Calculated properties

| Crystal | Case | Theory | Remark | Result |
|---|---|---|---|---|
| gas-phase ligand exchange Ti(CH3)2Cp2 + SiH3N(CH3)2 → Ti(N(CH3)2)(CH3)Cp2 + SiH3CH3 | - | transition-state theory with Eckart tunneling on PBE0-D3(BJ)//ωB97X-D3(BJ) | not checked against measurements | log10 rate constant (cm3 molecule-1 s-1, 100 °C, high-P limit) -40.6; log10 rate constant (cm3 molecule-1 s-1, 200 °C, high-P limit) -35.9; log10 rate constant (cm3 molecule-1 s-1, 300 °C, high-P limit) -32.7; log10 rate constant (cm3 molecule-1 s-1, 400 °C, high-P limit) -30.5 |
| the gas-phase protolysis SiHCl2I + HI → SiCl2I2 + H2 | - | transition-state theory with Eckart tunneling on PBE0-D3(BJ)//ωB97X-D3(BJ) | the same calculation in ωB97M-V missed its lab check on rates | log10 rate constant (cm3 molecule-1 s-1, 100 °C, high-P limit) -35.7; log10 rate constant (cm3 molecule-1 s-1, 200 °C, high-P limit) -31.0; log10 rate constant (cm3 molecule-1 s-1, 300 °C, high-P limit) -27.9; log10 rate constant (cm3 molecule-1 s-1, 400 °C, high-P limit) -25.7 |
| gas-phase ligand exchange CoCp2 + Al(CH3)3 → Co(CH3)Cp + Al(CH3)2Cp | - | transition-state theory with Eckart tunneling on ωB97M-V//ωB97X-D3(BJ) | not checked against measurements; in ωB97M-V at 300 °C it's limited by the products' separation, so only an upper bound; needs a change of spin, so may be far slower; another path, which needs no crossing of spins, may set the rate | log₁₀ of the high-pressure limiting rate coefficient in cm³ molecule⁻¹ s⁻¹ for the quartet channel at 100 °C -21.1; log₁₀ of the high-pressure limiting rate coefficient in cm³ molecule⁻¹ s⁻¹ for the quartet channel at 200 °C -18.2; log₁₀ of the high-pressure limiting rate coefficient in cm³ molecule⁻¹ s⁻¹ for the quartet channel at 300 °C -16.6; log₁₀ of the high-pressure limiting rate coefficient in cm³ molecule⁻¹ s⁻¹ for the quartet channel at 400 °C -16.0 |
| gas-phase oxygen transfer MoCp(CO)(NO) + N2O → MoOCp(CO)(NO) + N2 | - | transition-state theory with Eckart tunneling on r2SCAN-D4//ωB97X-D3(BJ) (ωB97X-V for some structures) | the same calculation in ωB97M-V missed its lab check on rates; overstated, as the saddle lies below the reactants; a far lower saddle may exist | log10 rate constant (cm3 molecule-1 s-1, 100 °C, high-P limit) -10.9; log10 rate constant (cm3 molecule-1 s-1, 200 °C, high-P limit) -11.6; log10 rate constant (cm3 molecule-1 s-1, 300 °C, high-P limit) -12.0; log10 rate constant (cm3 molecule-1 s-1, 400 °C, high-P limit) -12.2 |
| formation of Pt(CH2)(CH3)(CO)2 and OH from Pt(CH3)2(CO)2 and a free O atom via gas-phase abstraction | - | transition-state theory with Eckart tunneling on r2SCAN-D4//ωB97X-D3(BJ) | not checked against measurements | log10 rate constant (cm3 molecule-1 s-1, 100 °C, high-P limit) -9.3; log10 rate constant (cm3 molecule-1 s-1, 200 °C, high-P limit) -9.4; log10 rate constant (cm3 molecule-1 s-1, 300 °C, high-P limit) -9.6; log10 rate constant (cm3 molecule-1 s-1, 400 °C, high-P limit) -9.8 |
| gas-phase reaction BBr3 + CH3SH → BBr2SCH3 + HBr | - | transition-state theory with Eckart tunneling on r2SCAN-D4//ωB97X-D3(BJ) | the same calculation in ωB97M-V missed its lab check on rates | log10 rate constant (cm3 molecule-1 s-1, 100 °C, high-P limit) -17.8; log10 rate constant (cm3 molecule-1 s-1, 200 °C, high-P limit) -17.1; log10 rate constant (cm3 molecule-1 s-1, 300 °C, high-P limit) -16.6; log10 rate constant (cm3 molecule-1 s-1, 400 °C, high-P limit) -16.1 |
| gas-phase ligand exchange Ti(CH3)2Cp2 + SiH2Cl2 → Ti(CH3)Cp2Cl + SiH2ClCH3 | - | transition-state theory with Eckart tunneling on r2SCAN-D4//ωB97X-D3(BJ) | not checked against measurements; part of the path wasn't followed, so the barrier may be higher | log10 rate constant (cm3 molecule-1 s-1, 100 °C, high-P limit) -22.9; log10 rate constant (cm3 molecule-1 s-1, 200 °C, high-P limit) -21.4; log10 rate constant (cm3 molecule-1 s-1, 300 °C, high-P limit) -20.4; log10 rate constant (cm3 molecule-1 s-1, 400 °C, high-P limit) -19.6 |
| gas-phase reaction Zn(C2H5)2 + H2O2 → Zn(C2H5)(OOH) + C2H6 | - | transition-state theory with Eckart tunneling on CCSD(T)//ωB97X-D3(BJ) | the same calculation in ωB97M-V missed its lab check on rates; its basis overbinds saddles with such heavy atoms, so the barrier is probably too low | log10 rate constant (cm3 molecule-1 s-1, 100 °C, high-P limit) -20.9; log10 rate constant (cm3 molecule-1 s-1, 200 °C, high-P limit) -19.6; log10 rate constant (cm3 molecule-1 s-1, 300 °C, high-P limit) -18.7; log10 rate constant (cm3 molecule-1 s-1, 400 °C, high-P limit) -18.0 |
| gas-phase protolysis SiH(N(CH3)2)3 + HI → SiHI(N(CH3)2)2 + HN(CH3)2 | - | transition-state theory with Eckart tunneling on r2SCAN-D4//ωB97X-D3(BJ) | the same calculation in ωB97M-V missed its lab check on rates; overstated, as the saddle lies below the reactants | log10 rate constant (cm3 molecule-1 s-1, 100 °C, high-P limit) -12.4; log10 rate constant (cm3 molecule-1 s-1, 200 °C, high-P limit) -12.8; log10 rate constant (cm3 molecule-1 s-1, 300 °C, high-P limit) -13.0; log10 rate constant (cm3 molecule-1 s-1, 400 °C, high-P limit) -13.2 |
| the gas-phase protolysis Ni(Me-amd)2 + HCOOH → Ni(Me-amd)(HCOO) + HMe-amd | HMe-amd: N,N'-dimethylacetamidine, Me-amd: N,N'-dimethylacetamidinate | transition-state theory with Eckart tunneling on PBE0-D3(BJ)//ωB97X-D3(BJ) | the same calculation in ωB97M-V missed its lab check on rates; spin-contaminated; overstated, as the saddle lies below the reactants | log10 rate constant (cm3 molecule-1 s-1, 100 °C, high-P limit) -9.6; log10 rate constant (cm3 molecule-1 s-1, 200 °C, high-P limit) -10.4; log10 rate constant (cm3 molecule-1 s-1, 300 °C, high-P limit) -11.1; log10 rate constant (cm3 molecule-1 s-1, 400 °C, high-P limit) -11.6 |
| gas-phase reaction Pt(C5H7O2)2 + CH3 → Pt(CH3C(O)CHC(CH2)O)(C5H7O2) + CH4 | acac: acetylacetonate | transition-state theory with Eckart tunneling on ωB97M-V//ωB97X-D3(BJ) | not checked against measurements | log10 rate constant (cm3 molecule-1 s-1, 100 °C, high-P limit) -17.6; log10 rate constant (cm3 molecule-1 s-1, 200 °C, high-P limit) -16.6; log10 rate constant (cm3 molecule-1 s-1, 300 °C, high-P limit) -16.0; log10 rate constant (cm3 molecule-1 s-1, 400 °C, high-P limit) -15.4 |
| the gas-phase protolysis AlH(CH3)2 + CH3CH(CH3)OH → AlH(CH3CH(CH3)O)(CH3) + CH4 | - | transition-state theory with Eckart tunneling on PBE0-D3(BJ)//ωB97X-D3(BJ) | the same calculation in ωB97M-V missed its lab check on rates; overstated, as the saddle lies below the reactants | log10 rate constant (cm3 molecule-1 s-1, 100 °C, high-P limit) -11.4; log10 rate constant (cm3 molecule-1 s-1, 200 °C, high-P limit) -12.3; log10 rate constant (cm3 molecule-1 s-1, 300 °C, high-P limit) -12.8; log10 rate constant (cm3 molecule-1 s-1, 400 °C, high-P limit) -13.1 |
| gas-phase abstraction Cu(P(CH3)3)(acac) + Cl → Cu(P(CH2)(CH3)2)(acac) + HCl | acac: acetylacetonate | transition-state theory with Eckart tunneling on PBE0-D3(BJ)//ωB97X-D3(BJ) | not checked against measurements; overstated, as the saddle lies below the reactants; the pair may be trapped as a complex | log10 rate constant (cm3 molecule-1 s-1, 100 °C, high-P limit) -9.4; log10 rate constant (cm3 molecule-1 s-1, 200 °C, high-P limit) -9.3; log10 rate constant (cm3 molecule-1 s-1, 300 °C, high-P limit) -9.3; log10 rate constant (cm3 molecule-1 s-1, 400 °C, high-P limit) -9.3 |
| the gas-phase ligand exchange WH(O)F3 + SiH4 → WH2(O)F2 + SiH3F | - | transition-state theory with Eckart tunneling on ωB97M-V//ωB97X-D3(BJ) (ωB97X-V for some structures) | not checked against measurements; part of the path wasn't followed, so the barrier may be higher | log10 rate constant (cm3 molecule-1 s-1, 100 °C, high-P limit) -23.7; log10 rate constant (cm3 molecule-1 s-1, 200 °C, high-P limit) -21.5; log10 rate constant (cm3 molecule-1 s-1, 300 °C, high-P limit) -20.1; log10 rate constant (cm3 molecule-1 s-1, 400 °C, high-P limit) -19.0 |
| the gas-phase protolysis Si(CH3)3(N(CH3)2) + PH3 → CH3Si(CH3)2PH2 + HN(CH3)2 | - | transition-state theory with Eckart tunneling on CCSD(T)//ωB97X-D3(BJ) | the same calculation in ωB97M-V missed its lab check on rates | log10 rate constant (cm3 molecule-1 s-1, 100 °C, high-P limit) -34.9; log10 rate constant (cm3 molecule-1 s-1, 200 °C, high-P limit) -30.5; log10 rate constant (cm3 molecule-1 s-1, 300 °C, high-P limit) -27.6; log10 rate constant (cm3 molecule-1 s-1, 400 °C, high-P limit) -25.5 |
| gas-phase reaction Mo(OH)2Cl3 + H2O → Mo(OH)3Cl2 + HCl | - | transition-state theory with Eckart tunneling on CCSD(T)//ωB97X-D3(BJ) | the same calculation in ωB97M-V missed its lab check on rates; its basis overbinds saddles with such heavy atoms, so the barrier is probably too low | log10 rate constant (cm3 molecule-1 s-1, 100 °C, high-P limit) -16.2; log10 rate constant (cm3 molecule-1 s-1, 200 °C, high-P limit) -15.8; log10 rate constant (cm3 molecule-1 s-1, 300 °C, high-P limit) -15.4; log10 rate constant (cm3 molecule-1 s-1, 400 °C, high-P limit) -15.2 |